First-principles data

Q: What does r2SCAN+rVV10 give for Sr2HgP2 (strontium mercury phosphide) (Cmc2_1, no. 36)?
A: The average QTAIM atomic volume of Sr is 19.8 Å3, the average QTAIM atomic volume of Hg is 25.8 Å3 and the average QTAIM atomic volume of P is 33.7 Å3.

Task: estimate the DFT-r2SCAN result for intermetallic Y3Zn4Sn2 (C2/m, no. 12).
Answer: elastic stiffness C46 -1.7 GPa

Task: estimate the DFT-r2SCAN result for Sc2HfRh5Si2 (P4/mbm).
Answer: average imaginary part of the interband relative permittivity (800–2500 nm) 28

Q: What does DFT-r2SCAN give for Pt3AuAs8 (R-3)?
A: The elastic stiffness C15 is 2.8 GPa.

Q: What does DFT-HSE06 give for YMnInSe3 (yttrium manganese indium selenide) (Cmcm, no. 63)?
A: The calculated smallest direct gap is 2.06 eV.

Q: What does DFT-r2SCAN give for In3Ga8Sn (P3m1)?
A: The ρ_calc is 6.72 g/cc.

Q: What does DFT-r2SCAN give for intermetallic HfCu6Al (Pmm2, no. 25)?
A: The calculated band-gap energy is 0.0 eV.

Q: What does DFT-r2SCAN give for intermetallic Ni3Ir2 (R-3m, no. 166)?
A: The mean Bader charge on nickel atoms is 0.20 e and the mean Bader charge on iridium atoms is -0.29 e.

Task: estimate the DFT-r2SCAN result for K2Al2As2O7 (P-3m1, no. 164).
Answer: V/N 16 Å3/atom

Task: estimate the DFT-r2SCAN result for Ca5Ga2Sb (calcium gallium antimonide) (I4/mcm, no. 140).
Answer: magnetic moment on the gallium atom 0.08 Bohr magnetons and magnetic moment on the antimony atom 0.05 Bohr magnetons

Task: estimate the DFT-r2SCAN result for intermetallic TmCd3 (Cmcm, no. 63).
Answer: real part ε1 of the complex permittivity for 633 nm light -8.1 and imaginary part of the dielectric constant at a wavelength of 633 nm 16

Q: What does DFT-r2SCAN give for Na4Ge2S5 (P-1, no. 2)?
A: The ΔE_hull is 0.0 meV atom⁻¹, the cohesive energy Ec is 3.48 eV atom⁻¹ and the ρ_calc is 2.71 g/cc.

Task: estimate the DFT-r2SCAN result for intermetallic Hf3MnFe2 (P4/mmm, no. 123) (remark: metallic, and in good metals electrons carry most of the heat).
Answer: K/μ 1.70, vl 4.18 km/s, shear-wave speed cs 2.40 km/s, mean sound velocity vm 2.67 km/s, Debye temperature (ΘD) 315 K and κL,min 0.79 W/(m·K)

Q: What does r2SCAN+rVV10 give for C8H7NS (P21)?
A: The energy separation between the two highest valence bands is 0.00 eV.

Q: What does r2SCAN+rVV10 give for RbTlGeOSeS (C2/m, no. 12)?
A: The Vzz at the Ge nucleus is 9.35 ×10²¹ V/m², the (Vxx − Vyy)/Vzz at the Ge site is 0.29, the magnitude of CQ(Ge) is 44.3 MHz, the highest-frequency Ge NQR line is 7.33 MHz, the Vzz at the O nucleus is -9.07 ×10²¹ V/m² and the (Vxx − Vyy)/Vzz at the O site is 0.95.

Task: estimate the DFT-r2SCAN result for CuCrHfS4 (P2/m).
Answer: valence-band separation Ev1 − Ev2 within the VBM spin channel 0.00 eV

Q: What does DFT-r2SCAN give for TaNiB3 (tantalum nickel boride) (Cmcm, no. 63)?
A: The calculated band-gap energy is 0.0 eV.

Task: estimate the DFT-r2SCAN result for intermetallic Mn2Co (Imma, no. 74).
Answer: modulus of elasticity in shear 85.4 GPa, modulus of elasticity in tension 208 GPa, Poisson coefficient 0.22, ρ_calc 7.43 g/cc, hydrostatic bulk modulus 123 GPa and universal elastic anisotropy index 1.2

Q: What does DFT-r2SCAN give for intermetallic BaIrIn2 (Cmcm, no. 63)?
A: The minimum iridium–indium bond distance d_min is 2.79 Å and the minimum barium–iridium bond distance d_min is 3.14 Å.

Q: What does DFT-r2SCAN give for Sr2TiRuO6 (strontium titanium ruthenium oxide) (I4/m, no. 87)?
A: The calculated band gap of the insulating spin channel is 1.98 eV.

Task: estimate the DFT-r2SCAN result for Ru4O3F9 (P1, no. 1).
Answer: elastic stiffness C24 19.0 GPa, elastic stiffness C25 -1.6 GPa, elastic stiffness C26 -6.0 GPa, elastic stiffness C34 -8.1 GPa, elastic stiffness C35 5.0 GPa and elastic stiffness C36 -1.2 GPa

Task: estimate the DFT-r2SCAN result for intermetallic Y8NiZn2 (C2/m, no. 12).
Answer: net magnetic moment μ 0.0 μB per atom

Task: estimate the DFT-r2SCAN result for ordered Zr0.8Ti0.2Fe (P4/mmm, no. 123).
Answer: minimum titanium–iron bond distance d_min 2.66 Å and minimum zirconium–iron bond distance d_min 2.76 Å

Q: What does DFT-r2SCAN give for Sc3Si (scandium silicide) (Pnma, no. 62)?
A: The relative change in magnetic moment per unit volumetric strain, (dM/M)/(dV/V) is 0.44 and the hydrostatic bulk modulus is 75.3 GPa.